Computed values

Formula  Case  Method  Remark  Transition level above valence band of amorphous HfO2 (+2/0) [eV]  Transition level above valence band of amorphous HfO2 (+1/0) [eV]
interstitial O near the interface of amorphous HfO2 on amorphous Al2O3  5.1 Å into the amorphous Al2O3 from interface 2, bonded to 2 O at charge +2, bonded to 3 Al at charge -2  DFT (r2SCAN)  one site in one model; one charge is only metastable; the glass itself may hold the carrier; the defect moves or rebonds away from this site; its depth differs with its charge; the same calculation in HSE06 missed its lab check  -0.05  -0.26